HSE06 hybrid DFT run on InGaZnO4 (indium gallium zinc oxide) (P2/m, #10), Li–Mg complex (Li_Zn–Mg_Zn), long-range-ordered alloy finished: transition level above valence band (+1/0) = 0.28 eV, transition level below conduction band (+1/0) = 2.70 eV, transition level above valence band (0/-1) = 0.59 eV, transition level below conduction band (0/-1) = 2.39 eV
r2SCAN meta-GGA run on Ag2 Ge1 S2 Se1 (Cmc21, #36), (010)-oriented surface, terminated by Ag2Se over Ge, from the bulk band edges finished: electron affinity = 4.91 eV
HSE06 hybrid DFT run on Cu1 Fe2 In1 Se4 (I-42m, #121), (112)-oriented surface, terminated by CuFe2In over Se, from the bulk band edges finished: electron affinity = 3.51 eV
HSE06 hybrid DFT run on bixbyite diindium trioxide, S replacing O (remark: the host may rearrange around S_O(+6); S_O(+6) may not be converged) finished: net spin moment (charge +6) = 0 μB